Calculations on monoclinic Sr₃WO₆ (strontium tungsten oxide) (P2₁/c, No. 14) with r²SCAN yield a calculated E_gap of 3.51 eV.
With r²SCAN, we obtain for spinel Al₂CdSe₄ an E_form of -0.92 eV atom⁻¹.
Calculations on cubic BaGe₂ (barium germanide) (Fd3̄m, No. 227) with r2SCAN, for the best-conducting or the mean polarisation yield a lowest plasmon energy for the electric field along the most conductive direction or averaged over directions of 12.34 eV.
With phonons alone in PBEsol, at 300 K, we obtain for rhombohedral RbKCu₄Si₂ (rubidium potassium copper silicide) (R3̄m, No. 166) an electron mean free path at 300 K of 8.5 nm.
With r²SCAN, we obtain for cubic NpS₂ (neptunium sulfide) (Fm3̄m, No. 225) an E_form of -1.87 eV atom⁻¹.
With rev-vdW-DF2, we obtain for rock-salt KH a total magnetic moment per atom of 0.00 μB/atom.
With r²SCAN, we obtain for monoclinic Sn₃KSbTe₅ (Cm, No. 8) a calculated E_gap of 0.16 eV.
With r²SCAN, we obtain for CuInSn2P4 (I-4) a volume of 23.4 A^3/atom.
Calculations on tetragonal YInAs₂O₈ (I4̄m2, No. 119) with a calculation of effective masses (r2SCAN on HSE06's structure, without spin-orbit coupling) yield a lowest hole effective mass in any crystal direction of 2.84 m_0, a highest hole effective mass in any crystal direction of 5.49 m_0, a vertical energy spacing from the valence band edge to the next band below of 0.21 eV, a closest approach in energy of the next band to the lowest conduction band in the vicinity of the CBM of 2.87 eV and a minimum energy spacing between the highest and second-highest valence bands near the band edge of 0.06 eV.
With GW (G0W0@r2SCAN), we obtain for trigonal SnPb₃S₃I₂ (P3m1, No. 156) (start: r²SCAN) a calculated E_gap of 1.35 eV.
Calculations on orthorhombic TlAgS (thallium silver sulfide) (Pnma, No. 62) with a calculation of effective masses (r2SCAN on HSE06+D3's structure, without spin-orbit coupling) yield a lowest hole effective mass in any crystal direction of 0.57 m_0, a highest hole effective mass in any crystal direction of 1.01 m_0, a vertical energy spacing from the valence band edge to the next band below of 0.45 eV, a closest approach in energy of the next band to the lowest conduction band in the vicinity of the CBM of 0.24 eV, a minimum energy spacing between the highest and second-highest valence bands near the band edge of 0.09 eV and a mean m* of the heavier charge carrier (r²SCAN) of 0.68 m_0.
Calculations on tetragonal Cs₃AsO₄ (I4̄2m, No. 121) with r²SCAN yield a mass per unit volume of 4.57 g/cm³, a decomposition energy (negative if stable) of 67 meV/atom and a cohesive energy of the solid of 3.83 eV atom⁻¹.